the gas-phase dissociation ZrEtCl3 → ZrCl3 + C2H5 by ωB97M-V//ωB97X-D3(BJ) (remark: not checked against measurements) → dissociation energy at 0 K 2.80 eV
monoclinic hafnium(IV) oxide, tungsten atom occupying a hafnium lattice site, charge -1, spin 3/2, about C1 symmetry, nucleus: Hf with 7 O at 2.04 to 2.24 Å, 3.15 Å from the atom with the most spin by hybrid DFT (HSE06) (remark: hardly checked against measurements for such a metal; the isotropic part lacks core polarization) → ¹⁷⁷Hf Fermi contact hyperfine interaction 7.39 MHz, b(¹⁷⁷Hf) in A∥ = a + 2b 0.17 MHz
6-atom Mo cluster on bare Si0.5Ge0.5(100), with buckled dimers (p(2×2)), prior to any reaction with the substrate by DFT (PBEsol) (remark: the same calculation in r2SCAN+rVV10 missed its lab check; may include a change of the surface itself; an atom lies within the surface; a larger cell may hold a lower, longer shape; rests on an intact structure that is metastable against reacting with the surface; the flat form isn't level) → energy of the heaped or upright form less the flat-lying form -2.01 eV
Ni + Lu system (two neutral atoms in free space), most stable electronic state found by scalar-relativistic r2SCAN → ΔE from the lowest to the next-lowest electronic configuration found at R = 1.1 Å 0.55 eV, ΔE from the lowest to the next-lowest electronic configuration found at R = 1.2 Å 0.34 eV, ΔE from the lowest to the next-lowest electronic configuration found at R = 1.3 Å 0.13 eV, ΔE from the lowest to the next-lowest electronic configuration found at R = 1.4 Å 0.07 eV, ΔE from the lowest to the next-lowest electronic configuration found at R = 1.5 Å 0.27 eV, ΔE from the lowest to the next-lowest electronic configuration found at R = 1.6 Å 0.45 eV
amorphous In-Ga-Zn oxide (In:Ga:Zn = 1:3:2), O atom (bonded to 2 In and 1 Ga at 1.84 to 2.11 Å), defect-free, quenched sample 2 by LAK on r2SCAN geometries (remark: such values missed their lab check; a learned potential made the glass) → ¹⁷O quadrupole coupling constant (C_Q) 4.81 MHz
antipolar Pbca Hf<sub>0.5</sub>Zr<sub>0.5</sub>O<sub>2</sub> (010) slab in vacuum (6 cation layers), orientation given in the axes of a 10.0 × 5.2 × 5.1 Å cell, Hf planes alternating with Zr planes, 5 H<sub>2</sub>O per surface, in-plane cell area 51 Å² by PBEsol on r2SCAN+rVV10 geometries (remark: not checked against measurements; some molecules are loosely bound and turn easily; sensitive to the arrangement of H) → unsigned vacuum potential jump ΔV<sub>vac</sub> between opposite faces 0.18 eV
the CsCl-type NiAl(110) / 6.9 B atoms per nm² / CsCl-type NiAl(110) junction, listed from the bottom up, close-packed rows parallel by r2SCAN + Landauer transport (remark: this method missed its lab check on sharp joins of pure metals; an idealized interface; a lower structure may exist) → resistance-area product 0.682 fΩ m², mean electron reflectivity 41.2 %, Landauer G/A 0.6039 ×10¹⁵ S/m²
gas-phase dissociative electron attachment e⁻ + GaH(NMe2)2 → GaH(NMe2) + NMe2⁻ by PBE0-D3(BJ)//ωB97X-D3(BJ) (remark: not checked against measurements) → 0 K thermochemical limit for the reaction 2.64 eV
the gas-phase dissociative electron attachment e⁻ + ZrOI → ZrI⁻ + O by CCSD(T)//ωB97X-D3(BJ) (remark: not checked against measurements; some of this molecule's thresholds have a large triples correction) → 0 K thermochemical limit for the reaction 6.66 eV
clean amorphous InGaZnO<sub>4</sub> surface, N atom (bonded to 2 C and Hf) of intact adsorbed HfCp(NMe2)3, adsorbed at a surface density of 0.86 × 10¹⁴ per cm² by r2SCAN ΔSCF on r2SCAN+rVV10 geometries (remark: not checked against measurements; one small patch, and a learned potential made the glass) → N 1s core-level shift (CLS) from the N site with 2 C and one Hf as bonded neighbors in gas-phase Hf(C5H5)(NMe2)3 0.56 eV, initial-state component of the N 1s chemical shift with respect to N with one Hf and 2 C neighbours in cyclopentadienyl tris(dimethylamino)hafnium vapour 1.60 eV, core-hole screening contribution to the N 1s BE shift (referenced to N with 2 C and one Hf as bonded neighbors in HfCp(NMe2)3 vapor) -1.04 eV
Mo<sub>2</sub>Cl<sub>10</sub>(s), molecular solid, orthorhombic Pnma, 4 formula units per unit cell by rev-vdW-DF2 (remark: this method missed its lab check on differences between like compounds; melting and decomposition are ignored; the crystal's vibrations may need more k-points; the crystal's electronic state is unsure; this functional's sublimation energies depend on the pseudopotentials) → decimal logarithm of the saturated vapour pressure in Pa at 25 °C -1.6, decimal logarithm of the saturated vapour pressure in Pa at 50 °C -0.3, decimal logarithm of the saturated vapour pressure in Pa at 100 °C 1.7, decimal logarithm of the saturated vapour pressure in Pa at 150 °C 3.3, subl. temp. (VP = 1 mmHg) 384 K
bare hexagonal La2O3(0001), reaction LaCl3(PMe3)2* + 3 H* (on O) → La vacancy holding 3 H + LaCl3(PMe3)2(g) at a top La atom (originally bonded to 6 O), 1.20 nm² cell by RPBE//r2SCAN+rVV10 (remark: not checked against measurements; a state may be metastable; the last uptake includes an O atom's return to its site) → E<sub>des</sub> of the etch product 0.50 eV
dissociative ionization of gas-phase TiCl<sub>3</sub>(NH<sub>3</sub>) by electron impact to give TiCl<sub>2</sub>(NH<sub>3</sub>)⁺ + Cl + 2e⁻ by r2SCAN-D4//ωB97X-D3(BJ) (remark: not checked against measurements) → 0 K thermochemical limit for the reaction 11.25 eV
borophosphosilicate glass with three B and two P to 14 Si (modelled as Si28B6P4O75), one HCl molecule, at one cell's lowest site, centred 2.84 Å from the nearest atom of the undisturbed glass, closest contact H to O 1.65 Å by PBE0-D3(BJ) on r2SCAN+rVV10 geometries (remark: not checked against measurements; the glass is a bond-switching model; for the intact gas, which may also react with the glass) → binding energy of the dissolved species in the host (free gas as zero, negative if bound) -0.51 eV
bare p(2×2) reconstruction of Si(100), dimers buckled, reaction Ti(NMe2)4 → Ti(NMe2)3* + NMe2* (dissociative adsorption), 1.18 nm² surface cell by RPBE//r2SCAN+rVV10 (remark: not checked against measurements) → E<sub>ads</sub> before reaction (negative = bound) -0.75 eV, reaction energy from separated reactants to product -1.01 eV, energy of the product at the best site found, relative to the separated reactants -1.13 eV
gas-phase reaction InH2(NEtMe) → InH + HNEtMe by PBE0-D3(BJ) (remark: not checked against measurements) → single-step barrier height in enthalpy at 298 K 182.7 kJ/mol, Δ‡S (one step, 298 K, 1 bar) 5 J/(mol K)
a-SiO<sub>2</sub> with an OH site density of 4.1 sites/nm², inhibitor layer of hexamethyldisilazane (bound by SiMe3(NHSiMe3) + H* → SiC3H9* + SiC3H11N), 1.45 nm² supercell by ωB97M-V//r2SCAN+rVV10 (remark: r2SCAN+rVV10 missed its lab check on layers' densities and losses; one patch of a glass that a learned potential made; the slab has a lower form) → reaction energy per additional molecule on increasing the coverage from 0 to 0.7 nm⁻² -0.88 eV, reaction energy per additional molecule on increasing the coverage from 0.7 to 1.4 nm⁻² -0.89 eV, reaction energy per additional molecule on increasing the coverage from 1.4 to 2.1 nm⁻² -0.67 eV, reaction energy per additional molecule on increasing the coverage from 2.1 to 2.8 nm⁻² -0.54 eV, reaction energy per additional molecule on increasing the coverage from 2.8 to 3.4 nm⁻² -0.45 eV
alpha-aluminum(III) oxide, phosphorus atom occupying an aluminum lattice site, charge -3, spin 1/2, about C1 symmetry, nucleus: O with 3 Al at 1.82 to 1.87 Å and 1 P at 1.87 Å, 1.87 Å from the atom with the most spin by r2SCAN on HSE06 geometries (remark: this charge is never the stable one) → e²qQ/h for ¹⁷O 1.57 MHz, ∫(ρ↑ − ρ↓) dV over the atom's Voronoi cell 0.079 electrons
the gas-phase dissociative electron attachment e⁻ + NiI(NH2) → Ni(NH2)⁻ + I by CCSD(T)//ωB97X-D3(BJ) (remark: not checked against measurements; a ground state's spin is unsure; an electronic state is unsure) → 0 K thermochemical limit for the reaction 2.25 eV
the aqueous cleavage of the Nb-N bond of NbO(OH)2-NHNbO(OH)2 (a cluster model of the oxidised surface of a nitride of Nb) by OH⁻, 3 further explicit waters, etchant at 1 mol/L, hydrolysis by ωB97M-V/SMD//B3LYP-D4 (remark: this method missed its lab check; the metal has fewer neighbors than in many solids, so may react far more easily than its film; the metal may hold too few waters; ωB97M-V's barriers on metals are below measured ones; forms with a further bridge, which can be much lower, were left out) → Δ‡G at 25 °C (greatest increase from the reactants or any preceding local minimum) 54.4 kJ/mol, common logarithm of the transition-state theory (TST) rate per bond per second in 1 molar etchant at 25 °C 3.3
O-covered Cu(110) at a coverage of 8.4 O atoms/nm², starting from the clean surface, removal of one surface atom as Cu(g), 0.72 nm² surface cell by rev-vdW-DF2//r2SCAN+rVV10 (remark: not checked against measurements; a rebuilt layer, which a real surface needn't reach; an upper bound) → lowest removal energy found among the sites, with any ligands supplied by the surface 3.60 eV
CHCHO* → CHCO* + H* on Mo(111) by harmonic transition-state theory on r2SCAN+rVV10//rev-vdW-DF2 (remark: the same calculation in rev-vdW-DF2 missed its lab check on barriers) → log10 of the forward rate constant in s⁻¹ at 200 °C 9.9, log10 of the forward rate constant in s⁻¹ at 300 °C 10.4, log10 of the forward rate constant in s⁻¹ at 400 °C 10.7, log10 of the reverse reaction rate per site in s⁻¹ at unit coverages and 300 °C 4.0
SiHF<sub>3</sub>* → SiHF<sub>2</sub>* + F* on W(110) by r2SCAN+rVV10//rev-vdW-DF2 (remark: the same calculation in rev-vdW-DF2 missed its lab check; it probably has a faster way to split; the saddle is mainly another motion than the bond's breaking) → E<sub>a</sub> from the adsorbed reactant 0.16 eV, saddle-point energy with respect to the gaseous reactant -0.16 eV
gaseous Mg(NMe2)(OH)⁺, doublet, cation of: (dimethylamido)(hydroxo)magnesium by ωB97X-D3(BJ) (remark: a structure keeps a stray imaginary mode) → d(Mg–N) 2.046 Å, d(Mg–O) 1.725 Å, N–Mg–O interatomic angle 179 degrees